MgAl2 (1 0 1) surface (space group I4_1/amd), top layer Al, then Al, Al and Mg by DFT-r2SCAN -> specific surface energy 0.9 J m⁻²
paracostibite CoSbS (0 0 1) surface, top layer S, then Co by DFT-r2SCAN -> specific surface energy 0.8 J m⁻²
Ba10Cu5O17 (0 0 1) surface (space group P-1), top layer half a plane of Cu, then O and BaO by DFT-r2SCAN -> specific surface energy 0.9 J m⁻²
ZrCr2 (1 1 0) surface (space group Cmcm), top layer Zr2Cr, then 2 Cr by DFT-r2SCAN -> specific surface energy 1.9 J m⁻²
Co2N (1 0 0) surface (space group Pnnm), top layer half a plane of N, then Co by DFT-r2SCAN -> specific surface energy 1.6 J m⁻²
Nb7B4C4 (0 0 1) surface (space group Immm), top layer NbC, then NbC and Nb by DFT-r2SCAN -> specific surface energy 1.5 J m⁻²
BaLa2MnS5 (1 1 2) surface (space group I4/mcm), top layer half a plane of Mn2S2, then S by DFT-r2SCAN -> specific surface energy 0.7 J m⁻²
SrSnF6 (1 1 0) surface (space group Fm-3m), top layer 2 F, then SrSnF2 by DFT-r2SCAN -> specific surface energy 0.6 J m⁻²